First-principles data

OH-terminated amorphous SiO2 (4.1 OH nm⁻²), reaction [C2H3O2]* + Hf(NEtMe)4 → NEtMe* + [C2H3O2]Hf(NEtMe)3 (Hf(NEtMe)4 = tetrakis(ethylmethylamido)hafnium) at a full inhibitor layer of acetic acid (bound by AcOH + OH* → C2H3O2* + H2O; 3.4 per nm²), less one molecule per cell,, supercell area 1.45 nm², p_gas = 10 Pa / transition-state theory on optB88-vdW//r2SCAN+rVV10 (remark: not checked against measurements; from a constrained structure, not a true saddle; one patch of a glass that a learned potential made; the slab has a lower form; with estimated vibrations) / decadic logarithm of the rate coefficient in s⁻¹ for reaction out of the adsorbed state at 250 °C 7.3